LaSeBr in Pnma, #62 by r²SCAN+rVV10 → calculated bandgap energy 2.53 eV
cubic CsClO4 by DFT (r2SCAN) → calculated bandgap energy 6.29 eV
CsHS in P4/nmm, #129 by hybrid DFT (HSE06) → calculated bandgap energy 4.05 eV
Be4CuPt in F222, #22 by DFT (r2SCAN) → calculated bandgap energy 0.00 eV
Ba2NCl in R-3m, #166 by DFT (r2SCAN) → calculated bandgap energy 1.26 eV
Na3Sc(BO3)2 in P21/c by GW (G0W0@r²SCAN) → calculated bandgap energy 6.88 eV
delafossite CoCuO2 in R-3m, #166 by DD-r²SCANH with spin-orbit coupling → calculated bandgap energy 1.97 eV
KBP2O7 in P-1, #2 by r²SCAN+rVV10 → calculated bandgap energy 6.67 eV